Computed values

Ba2DySbO6 (Fm-3m) was studied in r2SCAN meta-GGA (remark: 4f levels left out), where its first-order pressure coefficient of the electronic gap equals 80.4 meV/GPa, its computed bandgap volume deformation potential α_V equals -11.8 eV, its computed dE_g^dir/d ln V equals -11.8 eV and its K equals 147 GPa.
C30H41KO6Si (R3m) was studied in r²SCAN+rVV10 shifted to the HSE06 gap, where its photon energy at which the direct absorption coefficient reaches 1 μm⁻¹ equals 4.54 eV, its computed onset energy in excess of the band gap E_g equals 0.63 eV, its photon energy at which the direct absorption coefficient reaches 10 μm⁻¹ equals 5.52 eV, its α_dir(589 nm) equals 0.00 per μm and its η_max of an ideal 0.5 μm thick solar cell (direct transitions only) equals 0.0 %.
C₁₄H₁₂IN₃O₆ (P1̄) was studied in r²SCAN+rVV10, where its average Bader volume of C equals 9.5 Å^3, its average Bader volume of H equals 5.6 Å^3, its average Bader volume of O equals 16.4 Å^3, its average Bader volume of N equals 9.7 Å^3 and its average Bader volume of I equals 47.1 Å^3.
Within r2SCAN meta-GGA, In₄TiZr₅ (P4/mmm) is found to have an avg. Im ε_inter for λ from 800 to 2500 nm of 28.
Within r2SCAN meta-GGA, Ni₃MnZr₂ (P6₃/mmc) is found to have a N_4d(E_F) of Zr in states/(eV·Zr atom) of 1.16, a N_3d(E_F) of Mn in states/(eV·Mn atom) of 0.48 and a N_3d(E_F) of Ni in states/(eV·Ni atom) of 0.57.
Within r2SCAN meta-GGA, LiMgAuSn (F-43m) is found to have an average net Bader charge per Li atom of 0.86 e, an average net Bader charge per Mg atom of 1.57 e, an average net Bader charge per Au atom of -1.93 e and an average net Bader charge per Sn atom of -0.51 e.
Cs2In3 (I4/mmm) was studied in r2SCAN meta-GGA, where its average net Bader charge per Cs atom equals 0.67 e and its average net Bader charge per In atom equals -0.44 e.
Within HSE06 hybrid DFT, LaEu2SnN (P4/mmm) is found to have a computed band-gap energy of 0.00 eV.
Within r2SCAN meta-GGA, CaPbC₂O₆ (R3̄) is found to have a density-of-states mass of conduction electrons of 4.7 m_e, an effective conduction band density of states (300 K) of 2.6e+20 cm^-3, an energy separation to the next conduction band of 0.78 eV, a hole effective mass m_h* of 5.1 m_e, a hole DOS effective mass of 15 m_e and an effective DOS N_v (T = 300 K) of 1.4e+21 cm^-3.
Within r²SCAN+rVV10, C20H12Cd3N2O12 (P-1) is found to have an average Bader volume of N of 11.0 Å^3, an average Bader volume of H of 5.0 Å^3, an average Bader volume of Cd of 15.0 Å^3, an average Bader volume of C of 8.2 Å^3 and an average Bader volume of O of 15.3 Å^3.
Within r²SCAN shifted to the HSE06 gap, PtCaO₃ (Pnma) is found to have a computed onset energy in excess of the band gap E_g of 0.17 eV, a photon energy at which the direct absorption coefficient reaches 10 μm⁻¹ of 2.79 eV, an α_dir(589 nm) of 0.00 per μm and a η_max of an ideal 0.5 μm thick solar cell (direct transitions only) of 14.2 %.
Within r2SCAN meta-GGA, In₂Pd₈V (C2/m) is found to have an In 5p electron count per atom (filled states) of 2.0 and a mean energy of the filled indium 5p states measured from the Fermi level of -3.73 eV.